Ti2N in P42/mnm, tetragonal, interstitial chlorine (Cl_i) diffusion, at rest Cl takes a site of N and pushes that atom out, at the highest saddle for diffusion in three dimensions, Cl next to 6 Ti, host N displaced off the lattice sites by r2SCAN -> energy quantum of the softest of the three localised chlorine vibrations with the host held fixed 45 meV, Cl LVM energy (middle of 3 modes, fixed host) 49 meV, energy of the highest of the three local vibrational modes of Cl in a frozen host lattice 52 meV